Formula  Case  Functional  Remark  Result
monoclinic (P21/c) Hf0.5Zr0.5O2 with Si on 18.8% of the cation sites  stress-free, one quasi-random Hf13Zr13Si6O64 cell  r2SCAN+rVV10  the monoclinic phase is strongly distorted  Si effective coordination number 4.8; average bond length of Si 1.740 Å; Hf effective coordination number 6.2; average bond length of Hf 2.104 Å; Zr effective coordination number 6.2; average bond length of Zr 2.112 Å
[Fe(CH2N5)(H2O)5]⁺ in aqueous solution  octahedral, quintet, ligand bound by 1 ring N; ligand, in any protonation state: 5-aminotetrazolate  ωB97M-V/SMD//B3LYP-D4 with no outer waters  -  Wiberg index of the bond between iron and the ligand's endocyclic nitrogen 0.23; minimum Fe–water Wiberg bond order 0.14; maximum Fe–OH₂ Wiberg bond index 0.16
the reaction AlH3Cl* → AlH3* + Cl* on Ru(0001)  -  RPBE//rev-vdW-DF2  DFT didn't follow the whole path  activation barrier relative to the adsorbed reactant 1.03 eV
the reaction CH2C* → CHC* + H* on Si-terminated Mo5Si3(110)  -  rev-vdW-DF2  this method missed its lab check; the barrier may be too low, as DFT didn't follow the whole path  activation barrier relative to the adsorbed reactant 1.09 eV